Calculated properties

[AM05] LiIrPb2O6 (R3, no. 146), indium-on-lead substitution (site 2 of 2), sublattice concentration 1/8 (remark: doubtful: it includes the strain energy of another functional's geometry): substitution energy = -0.64 eV
[r2SCAN+SOC] InS (indium monosulfide) (Pnnm, no. 58), aluminum-on-sulfur substitution, sublattice concentration 1/16: substitution energy = 4.17 eV
[N12] RhSn2 (I4/mcm, no. 140), palladium-on-rhodium substitution, sublattice concentration 1/8: substitution energy = 0.17 eV
[MACE-MPA-0 (machine-learned potential)] Ca3Al2P4 (C2/c, no. 15), arsenic-on-phosphorus substitution (6-fold site), sublattice concentration 1/16: substitution energy = 0.37 eV
[r2SCAN+SOC] VPd8 (I4/mmm, no. 139), zinc-on-palladium substitution (next to 10 Pd and 2 V), sublattice concentration 1/24 (remark: doubtful: it includes the strain energy of another functional's geometry): substitution energy = -1.08 eV
[SevenNet-l3i5 (machine-learned potential)] VMo2TaS8 (Pmm2), Bi substituting for Mo (site 2 of 2), 1 in 4 (remark: doubtful: it includes the strain energy of another functional's geometry): substitution energy = 4.79 eV
[PET-OMat-S (machine-learned potential)] CaPd4Sn2 (I4/mcm), Li substituting for Pd, 1 in 16: substitution energy = -0.13 eV
[r2SCAN+rVV10] wurtz-stannite copper zinc silicon sulfide, chromium-on-zinc substitution, sublattice concentration 1/4: substitution energy = 0.74 eV
[PBEsol] B11 TiAu (P4/nmm), Ga substituting for Ti, 1 in 16: substitution energy = 0.58 eV
[PET-OMAD-S (machine-learned potential)] ordered Ge0.125Si0.875 (Pmma, no. 51), aluminum-on-silicon substitution (site 4 of 5), sublattice concentration 1/28: substitution energy = 0.60 eV
[HSE06] 15R-SiC (R3m), Sn substituting for Si (site 3 of 5), 1 in 20: substitution energy = 3.29 eV
[LDA] Ge (germanium) (P-3m1, no. 164), iridium on a lattice site, sublattice concentration 1/36 (remark: doubtful: it includes the strain energy of another functional's geometry): substitution energy = 0.81 eV
[PBEsol] BaGaBO3F2 (P6_3/m, no. 176), cadmium-on-gallium substitution, sublattice concentration 1/6: substitution energy = 4.56 eV
[r2SCAN] Sc2TiRh5B2 (P4/mbm), P substituting for B, 1 in 8: substitution energy = -0.19 eV
[HSE06] SrLaNiO4 (I4mm, no. 107), silicon-on-nickel substitution, sublattice concentration 1/5: substitution energy = -6.21 eV
[MS-B86bl] Ta2NbW4 (Cm, no. 8), hafnium-on-tantalum substitution (8-fold site), sublattice concentration 1/8 (remark: doubtful: it includes the strain energy of another functional's geometry): substitution energy = 0.66 eV